DFT results

## trigonal KLaGeF6 [P3]
PET-MAD-S 1.6 (machine-learned potential) results
elastic stiffness coefficient c44: 17.46 GPa
Poisson's ratio (Hill): 0.271
longitudinal sound velocity v_l (polycrystalline): 4.061 km s⁻¹
transverse acoustic velocity v_T in polycrystalline form: 2.275 km s⁻¹
θ_D from the mean sound velocity: 302.3 K

## CdAlSbSe [R3m], -2% biaxial strain in the (0001) plane
evGW0@r2SCAN results
theoretical band-gap energy: 1.49 eV

## tetragonal Ca3Zn2Ga [P4/mmm]
PBEsol results
average DOS within approximately ±0.4 eV of the Fermi level: 0.585 states/eV per atom

## orthorhombic Y2Ru2Ga [Immm]
SevenNet-0 (machine-learned potential) results
remark: without LO-TO splitting
top zone-centre optical mode: 223 cm⁻¹

## MgPd2Zn [Cmmm]
TM results
formation energy per atom: -0.60 eV per atom

## rhombohedral ordered BiSbS0.5Te2.5 [R3m]
r2SCAN+rVV10 results
formation energy per atom: -0.22 eV per atom

## trigonal RbCsPtF6 [P312]
r2SCAN+SOC results
formation energy per atom: -2.31 eV per atom

## rhombohedral CdIn2SiO6 [R-3]
AM05 results
volume per atom: 11.5 Å³/atom

## monoclinic BaCaFe [P2_1/m]
PBEsol+DMFT results
maximum long-time d-shell magnetic moment in the paramagnetic phase: 2.214 μB
largest instantaneous d-shell magnetic moment: 2.486 μB

## orthorhombic Ru4Al3Si [Pmmm]
PET-OMat-S (machine-learned potential) results
bulk modulus B_0: 211 GPa

## orthorhombic Hf2N2Se [Immm]
PET-OMat-S (machine-learned potential) results
frequency of the lowest Γ-point optical mode (negative values denote imaginary frequencies): 37.77 cm⁻¹

## orthorhombic ordered Cs0.25Rb0.25Li0.5Br0.5Cl0.5 [Amm2]
HSE06 results
density: 3.061 g/cm³
average nearest-neighbour interatomic distance: 2.711 Å
cell length a: 7.807 Å
lattice parameter b: 4.216 Å
unit-cell parameter c: 15.26 Å
average distance from Br to its 2 nearest neighbors: 2.531 Å

## monoclinic NiAsS4 [C2/m]
rev-vdW-DF2 results
theoretical band-gap energy: 0.00 eV

## trigonal Cu2ZrP2 [P-3m1], +4.5% uniaxial deformation along [0001]
r2SCAN+SOC results
volume per atom: 15.8 Å³/atom

## SnTe2 [I4/mmm]
optB88-vdW results
average DOS within approximately ±0.2 eV of the Fermi level: 0.612 states/eV per atom

## trigonal Ta2Mo3VC3 [P3m1], using the Ta2Nb3VC3 cell parameters
HSE06 results
average DOS within approximately ±0.2 eV of the Fermi level: 0.362 states/eV per atom